DFT results

| compound | symmetry | system | method | remark | result |
|---|---|---|---|---|---|
| Ba2O6TaTi | Fm-3m | point defect Hf(Ta), on 1 of 4 sublattice sites | DFT-r2SCAN | - | near-Fermi-level density of states (DOS, window half-width ≈ 0.4 eV) 0.221 states/eV per atom |
| BaZnGa | P-6m2 | Si substituting for Ga, 1 in 8 | optB88-vdW | - | near-Fermi-level density of states (DOS, window half-width ≈ 0.4 eV) 0.787 states/eV per atom |
| AuTi2(001) | I4/mmm | d_slab = 16.7 Å | vdW-DF-cx | - | calculated E_gap 0.0 eV |
| Sn2PtSe6 | C2/m | sheet, 2 layers | DFT (LDA) | - | conduction band minimum below the vacuum level 5.0 eV |
| GaI2 | C2 | neutral I vacancy (site 2 of 2), 48-atom cell | DFT-HSE06 | - | average outward displacement of the defect's nearest neighbors -0.241 Å; largest host-atom relaxation distance 1.571 Å |
| Co2Ge | - | (100) film, about 7 Å thick, with Pt for the outermost Co | DFT-HSE06 | doubtful: the run may have ended in a false, metastable or unconverged electronic or spin state | work function φ 4.7 eV |
| LiPSr | P-6m2 | point defect Lu(Sr), on 1 of 8 sublattice sites | r2SCAN+rVV10 | - | total magnetization of the cell 0.957 μ_B; largest atomic spin magnetic moment 0.065 μ_B |
| CNb2SSe | - | point defect v(Se)[0] in a sheet, cell size N_atoms = 35 | r2SCAN+rVV10+SOC | doubtful | work function φ 5.2 eV |
| AlAs2BaO8 | P-3m1 | - | DFT-HSE06 | - | formation enthalpy -1.8 eV/atom |
| CsClF6 | R-3 | - | SevenNet-l3i5 (machine-learned potential) | - | lowest zone-center optical phonon frequency (negative if imaginary) 28.66 1/cm |
| Ba2CaCu2O6Zn(101) | P4/mmm | d_slab = 11.0 Å | DFT-r2SCAN | - | near-Fermi-level density of states (DOS, window half-width ≈ 0.2 eV) 0.161 states/eV per atom |
| S3Se3Sn4Te2 | Pm | point defect As(S) (site 3 of 3), on 1 of 6 sublattice sites | r2SCAN+rVV10 | - | near-Fermi-level density of states (DOS, window half-width ≈ 0.4 eV) 0.207 states/eV per atom |
| BCaNRu | P4/nmm | - | PET-OMAD-S (machine-learned potential) | - | shear modulus (VRH average) 81.41 GPa; Hill Young's modulus EH 208.1 GPa; elastic constant C11 278.6 GPa; elastic constant C12 125.7 GPa; elastic constant C13 66.87 GPa; elastic constant C33 330.5 GPa |
| Ga3N6Sc2Y | C2/m | point defect v(N)[0] (site 1 of 2), relative to the pure elements, supercell of 36 atoms | DFT-r2SCAN | - | formation enthalpy 3.7 eV |
| In4Sc4Y5(101) | I4/m | d_slab = 8.8 Å | DFT-HSE06 | - | work function φ 3.3 eV |
| CoPdTiZr | - | slab cut parallel to the (110) plane, thickness: approx. 8 Å, indexing: ordered cell, substitution: Fe for outermost Co | optB88-vdW | - | near-Fermi-level density of states (DOS, window half-width ≈ 0.2 eV) 0.790 states/eV per atom |
| WCu4Al3 | - | (110) film, about 8 Å thick | rev-vdW-DF2 | - | work function φ 4.6 eV |
| Co2FeMn | P4/mmm | point defect Ni(Fe), 12.5% Ni doping | DFT-r2SCAN | - | cell length a 4.023 Å; lattice parameter c 2.839 Å; mean dopant–neighbour distance over the 8 closest atoms 2.456 Å; atomic volume change ΔΩ/Ω0 0.051 % |
| B1 lead selenide | - | point defect v(Se)[0], cell size N_atoms = 32 | DFT-r2SCAN | - | calculated HOMO-LUMO energy gap ΔEHL 0.000 eV |
| BiSc6Se3 | P21/m | - | DFT-r2SCAN | - | formation enthalpy -1.2 eV/atom |
| niobium diselenide (NbSe2) | Cm | point defect As(Se) (site 2 of 2), on 1 of 24 sublattice sites | HSE06+D3(BJ) | - | substitution energy E_sub 1.4 eV |
| double perovskite CoLa2O6Pt(010) | - | d_slab = 8.7 Å | DFT-PBEsol | - | work function φ 4.8 eV |
| ScSe3Si | R-3 | - | HSE06+D3(BJ) | doubtful: it includes the strain energy of another functional's geometry | formation enthalpy -1.2 eV/atom |
| Ca2GaMnO5 | Cm | point defect N(O) (next to 1 Ga), on 1 of 20 sublattice sites | DFT-r2SCAN | - | near-Fermi-level density of states (DOS, window half-width ≈ 0.4 eV) 0.069 states/eV per atom; spin polarisation of the electronic states near the Fermi level 100 %; total magnetization of the cell 15 μ_B; largest atomic spin magnetic moment 3.473 μ_B |
| MgSSeZn(10-10) | P63mc | d_slab = 3.5 Å | DFT-PBEsol | - | conduction band minimum below the vacuum level 3.2 eV |
| Ag2LaZn(11-20) | R-3m | d_slab = 4.6 Å | optPBE-vdW | - | work function φ 3.8 eV |
| PdSiZr | Pnma | point defect Ge(Si), on 1 of 8 sublattice sites | DFT-r2SCAN | - | substitution energy E_sub 0.3 eV |
| Ag2BeS4Sn(100) | I-4 | d_slab = 5.6 Å | DFT-HSE06 | - | calculated smallest direct gap 2.970 eV |
| In2CoNiSb2 | - | (11-20) film, about 9 Å thick ({110} on the underlying cubic axes), with Ag for the outermost Co | DFT-HSE06 | - | near-Fermi-level density of states (DOS, window half-width ≈ 0.2 eV) 0.265 states/eV per atom |
| GaN4Sc3 | C2/m | - | DFT-PBEsol | - | calculated largest energy gap near the Fermi level 0.504 eV; calculated HOMO-LUMO energy gap ΔEHL 0.504 eV |
| SSb4SeTe4 | Cm | atomically thin sheet, 1L nanosheet | rev-vdW-DF2 | - | effective mass of electrons 0.11 m₀ |
| CsRb4F5 | C2/m | (100) surface, 5.8 Å film | DFT-HSE06 | - | nearest-neighbor distance averaged over all atoms 2.581 Å; slab thickness between the outermost nuclei 4.139 Å; min. internuclear distance 2.539 Å |